First-principles data

Q: What does r²SCAN give for Ni2Al3Si [I4/mmm]?
A: The net magnetic moment μ is 0.00 Bohr magnetons per atom.

Task: estimate the r²SCAN result for FeNi15Ga2Sb2 [R-3m].
Answer: ΔHf -0.16 eV atom⁻¹

Q: What does r2SCAN+U give for Fe2RhO6B [Pm]?
A: The calculated VBM–CBM gap is 1.13 eV.

Task: estimate the HSE result for BiSO3F [P21/m].
Answer: calculated direct gap Eg^dir 4.93 eV

Q: What does r²SCAN give for Pd3MgK2S2 [P-3m1]?
A: The atomic volume is 26.0 Å³/atom.

Q: What does HSE give for Ga2ZnSiAs4 [I-42m]?
A: The calculated VBM–CBM gap is 1.68 eV.

Task: estimate the HSE result for RaSi2O5 [Pnma].
Answer: net magnetic moment μ 0.00 Bohr magnetons per atom

Q: What does r2SCAN+rVV10 give for PtSiS [Pca21]?
A: The net magnetic moment μ is 0.00 Bohr magnetons per atom.

Task: estimate the r2SCAN+rVV10 result for Sc5Pd7K5Te19 [P3m1].
Answer: ΔHf -0.96 eV atom⁻¹

Q: What does r²SCAN give for the (501) surface of Li3ScAl2C3 [Imm2] (remark: may be polar)?
A: The surface energy σ is 1.53 J/m^2.

Q: What does r²SCAN give for the (100) surface of Sc5Pd4Pt5ZnSn4 [Imm2]?
A: The surface energy σ is 1.20 J/m^2.

Task: estimate the r²SCAN result for the VTiSb4 (1 0 0) surface [P2/m].
Answer: vacuum work function 4.70 eV

Task: estimate the GGA-PBEsol result for the Nb7C6 (02-21) surface [R-3].
Answer: surface energy σ 2.66 J/m^2

Task: estimate the r²SCAN result for A15 PtV3 [Pm-3n].
Answer: net magnetic moment μ 0.00 Bohr magnetons per atom

Task: estimate the r²SCAN result for PdIrMo [P2/m].
Answer: net magnetic moment μ 0.00 Bohr magnetons per atom

Task: estimate the r²SCAN result for the (001) surface of SrTiN2 [P4/nmm].
Answer: r2SCAN molecular adsorption energy of CH4 -0.13 eV

Q: What does r²SCAN give for Fe3Mn2 [C2/c]?
A: The ΔHf is 0.17 eV atom⁻¹.

Q: What does BEEF-vdW, on RPBE's structures give for the (1 1 0) surface of Fe3Si (triiron silicide) [Fm-3m] (slab: large)?
A: The adsorption energy ΔE_N calculated with the BEEF-vdW functional is -0.78 eV, the adsorption energy ΔE_O calculated with the BEEF-vdW functional is -0.83 eV and the BEEF-vdW adsorption energy difference (N minus O) is 0.05 eV.

Task: estimate the r²SCAN result for HfZrAgH3 [P4/nmm].
Answer: net magnetic moment μ 0.00 Bohr magnetons per atom

Task: estimate the r²SCAN result for Ca15OsO16 [Im-3m].
Answer: shear elastic modulus 80 GPa and modulus of elasticity in tension 198 GPa

Q: What does HSE give for W4Mo3As14Te14 [P3]?
A: The calculated VBM–CBM gap is 1.18 eV.

Task: estimate the r2SCAN+rVV10 result for Zn3MgO4 [I-42m].
Answer: crystallographic density Dx 5.03 g/cm³, signed distance to the hull of all other phases (positive above) 42 meV per atom and cohesive energy 4.23 eV atom⁻¹

Q: What does r²SCAN give for Mn5Ru6Sb5 [I-4]?
A: The shear elastic modulus is 61 GPa and the modulus of elasticity in tension is 159 GPa.

Q: What does r2SCAN+rVV10 give for the Pd2RbSb2 (0 0 1) surface [C2/m]?
A: The surface energy σ is 0.39 J/m^2.